Simulation summary

formula, space group, theory, shear modulus [GPa], Young's modulus [GPa], Poisson ratio, density [g/cm³], hydrostatic bulk modulus [GPa], universal anisotropy index, measured
Ba2Ca3Al3Ge4, "P-62m, No. 189", DFT-r2SCAN, 25.3, 63.5, 0.26, 3.85, 43.2, 0.54, -
Sc4Ni3Si, "Pmm2, No. 25", DFT-r2SCAN, 28.7, 78.7, 0.37, 4.72, 96.2, 1.6, -
Sc2ZnGa3, "P3m1, No. 156", DFT-r2SCAN, 69.0, 165, 0.20, 5.79, 89.6, 0.14, -
BaZn2Si2O7, "Cmcm, No. 63", DFT-r2SCAN, 29.7, 80.9, 0.36, 4.31, 90.2, 1.2, -
lead diselenide, "I4/mcm, No. 140", r²SCAN+rVV10, 22.4, 59.1, 0.32, 7.56, 53.6, 1.4, -
ZrPdZnAl, "F-43m, No. 216", DFT-r2SCAN, 35.5, 98.1, 0.38, 7.34, 139, 2.0, -
Ir3GeB, "P2_1/m, No. 11", DFT-r2SCAN, 89.9, 243, 0.35, 16.8, 271, 1.9, -
C10H18CdO9, "C2/c, No. 15", r²SCAN+rVV10, 8.3, 21.4, 0.29, 1.95, 14.9, 1.2, -
Sr2MgPd3As4, P-4m2, DFT-r2SCAN, 31.7, 84.4, 0.33, 6.59, 82.7, 0.24, -
Sr2CuO2F2, "I4/mmm, No. 139", DFT-r2SCAN, 38.4, 102, 0.33, 5.19, 99.9, 2.5, -
Nd2MgNi2, "P4/mbm, No. 127", DFT-r2SCAN, 25.3, 67.1, 0.33, 6.59, 64.6, 0.80, -
La2Mg7, R-3m, DFT-r2SCAN, 21.4, 54.1, 0.26, 3.06, 37.9, 0.16, -
YMg3Rh4, "P4/mmm, No. 123", DFT-r2SCAN, 58.9, 152, 0.29, 7.42, 123, 0.04, -
Ca3Pt3Al, Cmcm, DFT-r2SCAN, 31.9, 84.1, 0.32, 7.93, 76.2, 0.22, -
Y2CuZn2, "C2/m, No. 12", DFT-r2SCAN, 26.3, 70.3, 0.34, 6.02, 71.2, 0.57, -
half-Heusler MnCoSb, F-43m, DFT-r2SCAN, 61.1, 153, 0.25, 7.84, 103, 0.00, -
C14 HfFe2, -, DFT-r2SCAN, 91.8, 229, 0.25, 11.1, 149, 0.06, -
C12H24Si3, Fdd2, r²SCAN+rVV10, 4.0, 10.4, 0.30, 1.05, 8.4, 0.69, -
LaPt4Ga, "P-6m2, No. 187", DFT-r2SCAN, 40.3, 112, 0.39, 14.7, 172, 2.7, -
Nb4C2PS, "P-6m2, No. 187", DFT-r2SCAN, 122, 309, 0.26, 6.93, 214, 0.17, -
Hf2Co2In, Immm, DFT-r2SCAN, 50.0, 134, 0.34, 11.6, 141, 0.30, -
potassium hexafluoroarsenate(V), "R-3, No. 148", DFT-r2SCAN, 11.4, 28.9, 0.27, 3.43, 21.0, 0.79, -
Ni2Zn2Al, Imma, DFT-r2SCAN, 65.1, 163, 0.25, 6.89, 106, 0.80, -
C26H30Co2N16O6, "P-1, No. 2", r²SCAN+rVV10, 6.9, 18.5, 0.33, 1.69, 16.0, 2.3, -
SrMnPdAs2, "I-4m2, No. 119", DFT-r2SCAN, 25.4, 67.0, 0.32, 6.38, 58.0, 1.2, -
iron diboride, "P6_3/mmc, No. 194", DFT-r2SCAN, 190, 460, 0.21, 5.65, 260, 1.0, -
V2Fe3Pt3, "Pmmm, No. 47", DFT-r2SCAN, 103, 262, 0.27, 13, 189, 0.84, -
CaGaN, "P4/nmm, No. 129", DFT-r2SCAN, 56.9, 139, 0.22, 4.32, 82.2, 0.19, CaGaN (phase not stated): density 4.29 g/cm³ (tetragonal)
Y3SbO7, "P-1, No. 2", DFT-r2SCAN, 86.5, 220, 0.27, 5.70, 160, 0.13, -
ZnIn8Bi2, Immm, DFT-r2SCAN, 8.6, 24.0, 0.40, 7.71, 38.7, 0.25, -
Ba4Pb2Zn4B14O31, P1, DFT-r2SCAN, 29.1, 74.8, 0.28, 4.56, 53.0, 2.6, -
KMo3Te3, "P6_3/m, No. 176", r²SCAN+rVV10, 22.6, 56.1, 0.24, 6.39, 28.9, 2.7, -